crystal, symmetry, system, theory, remark, result, experiment
TiMoSi4(110) surface, "F222, no. 22", 4.0 Å film, PBEsol, -, surface energy 2.15 J m-2, -
In6SbAs4P, "Cm, no. 8", -, PBEsol, -, Voigt–Reuss–Hill shear modulus 24.85 GPa; E_VRH 64.70 GPa; νH 0.302; empirical Vickers hardness estimate 3.753 GPa; polycrystalline longitudinal elastic wave velocity vl 3.987 km s⁻¹; aggregate shear-wave velocity VS 2.125 km s⁻¹, -
Ga2In3As5, R3m, "(11-20) surface, 8.4 Å film", PBEsol, -, E_vac − E_CBM 3.98 eV, -
reidite (zirconium(IV) silicate), "I4_1/a, no. 88", "(001)-oriented surface, 10.6 Å film", PBE, -, ionization energy 7.36 eV, -
half-Heusler TaFeSb, -, "neutral iron vacancy (V_Fe), 24-atom cell", r2SCAN, -, average nearest-neighbor outward relaxation at the defect site -0.056 Å; largest displacement of a host atom 0.107 Å, -
Fe3CoNi8, "Pmmm, no. 47", -, vdW-DF-cx, -, electronic density of states near the Fermi level (within about 0.4 eV) 0.825 states/eV per atom; spin polarization around the Fermi energy -52.10 %; max. atomic spin moment ms 2.836 Bohr magnetons, -
ThGeO4 (thorium orthogermanate), "I4_1/amd, no. 141", "lanthanum substituting for thorium (La_Th), 1 in 6", PET-OMat-S (machine-learned potential), -, ΔE_sub 2.94 eV, -
CuPt-ordered GaAlAs2(11-20) surface, -, 10.0 Å film, LDA, -, E_vac − E_CBM 4.64 eV, -
Ga4AlSb5, Imm2, "(100) surface, 4.3 Å film", revTPSS, -, theoretical band gap 1.11 eV, "Al0.2Ga0.8Sb (alloy, F-43m): band gap = 0.94 eV (300 K, cast ingot, p-type 8.6e17 to 2.8e18 cm-3, optical)"
InGa3As4, "Amm2, no. 38", "aluminum substituting for gallium (Al_Ga) (site 1 of 2), 1 in 12", r2SCAN, -, a 4.083 Å; lattice parameter b 8.185 Å; cell parameter along the c axis 11.57 Å; ⟨d⟩ from the doped site to its 4 NNs 2.468 Å; volumetric strain based on volume per atom -0.001 %, -
Ta2Co(101) surface, "I4/mcm, no. 140", 5.8 Å film, EAM (force field), -, surface energy 2.29 J m-2, -
delta-Al3Ni2(0001) surface, -, 9.7 Å film, LDA, -, electronic density of states near the Fermi level (within about 0.2 eV) 0.253 states/eV per atom, -
LaYGeI2, "R3m, no. 160", -, PBE+D3(BJ), -, ΔHf -1.45 eV per atom, -
MgCd2ZnTe2Se2, "P1, no. 1", -, PBEsol+U, -, electron effective mass 0.10 m0, -
AlV2Re, Fm-3m, -, LDA, -, V/N 13.3 Å³ per atom, -
InGaAlAs3(11-20) surface, "P3m1, no. 156", 4.2 Å film, MACE-MPA-0 (machine-learned potential), -, surface energy 0.48 J m-2, -
AlGaSb2, "P-4m2, no. 115", -, LDA, -, V/N 28.1 Å³ per atom, -
K4ZnAs2(11-20) surface, "R-3m, no. 166", 11.4 Å film, PBEsol, -, ionization energy 2.84 eV, -
Hf2Ti2AuZn, "Cm, no. 8", -, PW91, -, electronic density of states near the Fermi level (within about 0.4 eV) 0.748 states/eV per atom; ΔH_mix relative to Hf4AuZn (C2/m) and Ti4AuZn (C2/m) 10.74 meV/atom, -
NbCoTe2, "P2_1/c, no. 14", "sheet, 1 layer", PBE+D3(BJ), -, mean nearest-neighbour (NN) spacing 2.537 Å; out-of-plane distance between the outermost atoms 4.721 Å; a 6.248 Å; lattice parameter b 7.642 Å, -
MnP-type palladium monogermanide(010) surface, "Pnma, no. 62", 7.1 Å film, r2SCAN, -, mean nearest-neighbour (NN) spacing 2.460 Å; vertical distance between the film's topmost and bottommost nuclei 5.217 Å; closest atom–atom distance 2.438 Å, -
Cd2SeTe, "P3m1, no. 156", -, RPBE, doubtful: it includes the strain energy of another functional's geometry, ΔHf -0.54 eV per atom, -
TiAl2, "Cmcm, no. 63", "neutral titanium vacancy (V_Ti), 36-atom cell", PBEsol, -, electronic density of states near the Fermi level (within about 0.4 eV) 0.687 states/eV per atom, -
Fe2CoPd(110) surface, "P4/mmm, no. 123", 3.8 Å film, MACE-MPA-0 (machine-learned potential), -, surface energy 1.75 J m-2, -